Compound	Space group	Functional	Result
Pd1 Rh1 Sc2	P4/mmm	r2SCAN	Bader partial charge averaged over Sc sites 1.59 e; Bader partial charge averaged over Rh sites -1.68 e; Bader partial charge averaged over Pd sites -1.50 e
Br12 Mg7 S1	R3̄	r2SCAN+rVV10	Bader partial charge averaged over Mg sites 1.71 e; Bader partial charge averaged over S sites -1.71 e; Bader partial charge averaged over Br sites -0.86 e
La2IrPt3Sn4	P-4m2	r2SCAN	Bader partial charge averaged over La sites 1.65 e; Bader partial charge averaged over Ir sites -1.12 e; Bader partial charge averaged over Pt sites -1.39 e; Bader partial charge averaged over Sn sites 0.50 e
Hg1 Ti1	P4/mmm	r2SCAN	Bader partial charge averaged over Ti sites 1.17 e; Bader partial charge averaged over Hg sites -1.17 e
Mg10 Sr1 Zn2	Fmmm	r2SCAN	Bader partial charge averaged over Sr sites 1.24 e; Bader partial charge averaged over Zn sites -2.57 e
Fe1 Ni7	Fm3̄m	r2SCAN	Bader partial charge averaged over Fe sites 0.49 e; Bader partial charge averaged over Ni sites -0.07 e
Hf1 O6 Pt2	P3̄1m	r2SCAN	Bader partial charge averaged over Pt sites 1.68 e; Bader partial charge averaged over Hf sites 2.76 e; Bader partial charge averaged over O sites -1.02 e
Cl1 F6 O2 Ru1	P2/c	r2SCAN+rVV10	Bader partial charge averaged over Ru sites 2.54 e; Bader partial charge averaged over Cl sites 2.46 e; Bader partial charge averaged over O sites -0.85 e; Bader partial charge averaged over F sites -0.55 e
Ba1 Bi1 Pt2 Sb1	P2₁/m	r2SCAN+rVV10	Bader partial charge averaged over Ba sites 1.31 e; Bader partial charge averaged over Pt sites -0.98 e; Bader partial charge averaged over Bi sites 0.28 e; Bader partial charge averaged over Sb sites 0.36 e
Zr4Zn2C	Fd-3m	r2SCAN	Bader partial charge averaged over Zr sites 1.17 e; Bader partial charge averaged over Zn sites -1.24 e; Bader partial charge averaged over C sites -2.18 e
Ba2 Co2 F11	P3₂	r2SCAN+U	Bader partial charge averaged over Ba sites 1.77 e; Bader partial charge averaged over Co sites 1.98 e; Bader partial charge averaged over F sites -0.68 e
Ag1 Ca1 Pt1 Sr1	F4̄3m	r2SCAN	Bader partial charge averaged over Sr sites 1.31 e; Bader partial charge averaged over Ca sites 1.36 e; Bader partial charge averaged over Pt sites -1.76 e; Bader partial charge averaged over Ag sites -0.92 e
Ba2 Mg3 Zn1	R3̄m	r2SCAN	Bader partial charge averaged over Ba sites 0.94 e; Bader partial charge averaged over Mg sites -0.15 e; Bader partial charge averaged over Zn sites -1.44 e
C1 Ca1 La3	P2₁/c	r2SCAN	Bader partial charge averaged over Ca sites 0.69 e; Bader partial charge averaged over La sites 0.44 e; Bader partial charge averaged over C sites -2.00 e
Gd2 H4 Te1	R3̄m	r2SCAN	Bader partial charge averaged over Gd sites 1.82 e; Bader partial charge averaged over H sites -0.64 e; Bader partial charge averaged over Te sites -1.09 e
Ga3 Ge1 Rh4 Y2	P4̄m2	r2SCAN	Bader partial charge averaged over Y sites 1.83 e; Bader partial charge averaged over Rh sites -1.08 e; Bader partial charge averaged over Ga sites 0.22 e; Bader partial charge averaged over Ge sites 0.02 e
MgAu3Zn	P21/m	r2SCAN	Bader partial charge averaged over Mg sites 1.64 e; Bader partial charge averaged over Au sites -0.72 e; Bader partial charge averaged over Zn sites 0.52 e
In2 P1 Pd8	P4/mmm	r2SCAN	Bader partial charge averaged over Pd sites -0.22 e; Bader partial charge averaged over In sites 0.84 e; Bader partial charge averaged over P sites 0.05 e
NaScGe₂O₆ pyroxene	-	r2SCAN	Bader partial charge averaged over Na sites 0.90 e; Bader partial charge averaged over Sc sites 2.15 e; Bader partial charge averaged over Ge sites 2.50 e; Bader partial charge averaged over O sites -1.34 e
Fr2LiBiI6	Fm-3m	r2SCAN+rVV10	Bader partial charge averaged over Fr sites 0.85 e; Bader partial charge averaged over Li sites 0.91 e; Bader partial charge averaged over Bi sites 1.23 e; Bader partial charge averaged over I sites -0.64 e
Ba1 Bi1	C2/m	r2SCAN+rVV10	Bader partial charge averaged over Ba sites 1.23 e; Bader partial charge averaged over Bi sites -1.23 e
SrPtZnGa2	I-4m2	r2SCAN	Bader partial charge averaged over Sr sites 1.40 e; Bader partial charge averaged over Pt sites -1.24 e; Bader partial charge averaged over Zn sites -0.02 e; Bader partial charge averaged over Ga sites -0.07 e
Bi3 Mg1 O8 Zn2	P1̄	r2SCAN	Bader partial charge averaged over Bi sites 1.98 e; Bader partial charge averaged over Mg sites 1.76 e; Bader partial charge averaged over Zn sites 1.28 e; Bader partial charge averaged over O sites -1.28 e
Ir3 Np2 P4 Tc1	P4̄m2	r2SCAN	Bader partial charge averaged over Np sites 1.60 e; Bader partial charge averaged over Tc sites 0.12 e; Bader partial charge averaged over Ir sites -0.71 e; Bader partial charge averaged over P sites -0.30 e